HISS predicts that hydrogen interstitial near the heterointerface of an amorphous Al2O3 film on amorphous In3GaZn2O8 (3.3 Å from interface 2 in a-In3GaZn2O8, bonded to 1 O for q = +1 and to 1 In + 1 Zn for q = -1, E_F at the VBM of a-In3GaZn2O8, relative to H2 molecules) (remark: one site in one model; not checked against measurements) has an E_form(q = +1) of -3.22 eV and an E_form(q = -1) of 3.26 eV.
rev-vdW-DF2 gives CN_ads on molybdenum (110) (remark: this method missed its lab check) a formation energy taking CH4(g), NH3(g) and H2(g) as reference states of 0.44 eV.
rev-vdW-DF2 predicts that CH(ads) on (Co,Si)-terminated CoSi(100) (Si precoverage = 12.8 atoms/nm²) (cell cross-section 1.17 nm^2) (remark: this method missed its lab check on clean surfaces) has a ΔE_f [CH4(g)/H2(g) reference] of 1.60 eV and an adsorption energy relative to that on the clean surface (positive = destabilized) of 0.34 eV.
RPBE//rev-vdW-DF2 gives atomic H adsorbed on Ir(111) precovered with 13.6 F per nm² (1.03 nm² cell) (remark: the same calculation in rev-vdW-DF2 missed its lab check on clean surfaces) a ΔE_form, H2(g) reference of -0.23 eV and an adsorption energy relative to that on the clean surface (positive = destabilized) of 0.14 eV.
RPBE//rev-vdW-DF2 predicts that Ta(CH3) adspecies on the Si termination of TaSi2(10-12) (remark: the same calculation in rev-vdW-DF2 missed its lab check) has an E_f [reference phases: Ta(s), CH4(g), H2(g)] of 0.53 eV.
r²SCAN+rVV10//rev-vdW-DF2 predicts that MoO2NCl adsorbed on the Mo/N-terminated (001) surface of β-Mo2N (remark: the same calculation in rev-vdW-DF2 missed its lab check) has an energy of formation from Mo(s), HCl(g), NH3(g), H2O(g) and H2(g) of -4.02 eV.
HISS predicts that one N atom replacing one O atom in amorphous In-Ga-Zn oxide (In:Ga:Zn atomic ratio 1:3:2) (nearest neighbors of the original O atom: Ga (1.79 Å), Zn (1.94 Å), Zn (2.10 Å), In (2.41 Å), E_F = E_C, vs. ½N2 and ½O2) (remark: a learned potential made the glass; not checked against measurements, and a related check on crystals missed; a single hole may be bound too weakly; one site in one model) has an E_form, charge state 0 of 5.07 eV.
HSE gives a substitutional fluorine impurity (F_O) in an amorphous oxide of Ga and Zn in the atomic ratio 1:2 (site: O, original bonds: Zn 1.90/1.92/1.95/2.04 Å, Fermi level: CBM, reference states: ½F2 and ½O2) (remark: a learned potential made the glass; not checked against measurements; one site in one model; the ion has left its site, so it's more like an interstitial near a neutral vacancy) an E_form, charge state -1 of 0.04 eV.
optB88-vdW//rev-vdW-DF2 predicts that Ni(CH3C(CH2)CH3)(tmeda)Cl adsorbed on Al/Ni-terminated NiAl(110) (tmeda: tetramethylethylenediamine) (remark: the same calculation in rev-vdW-DF2 missed its lab check) has an energy of formation from Ni(s), CH4(g), NH3(g), HCl(g) and H2(g) of 7.04 eV.
r²SCAN predicts that an O vacancy near the interface of HfO2/SiO2 on Si(001) (4.5 Å into the amorphous HfO2 from interface 2, the first interface of SiO2 with HfO2, at a site bonded to 3 Hf, Fermi level at the VBM of Si, against O2 molecules) (remark: one site in one model; not converged with the cell's size; a lower structure may be missing; not checked against measurements) has an E_form(q = +2) of 4.22 eV.
r²SCAN predicts that N on O's site in amorphous Ga-Zn oxide (Ga:Zn = 1:5) (mean over sites, Fermi level at the conduction band minimum, against ½N2 and ½O2) (remark: a learned potential made the glass; not checked against measurements, and a related check on crystals missed) has an E_form, charge state +1 of 5.56 eV and an E_form, charge state -1 of 3.87 eV.
r²SCAN+rVV10//rev-vdW-DF2 predicts that C2 adsorbed on the Al-terminated θ-CuAl2(001) surface (remark: the same calculation in rev-vdW-DF2 missed its lab check) has a ΔE_f [CH4(g)/H2(g) reference] of 4.06 eV.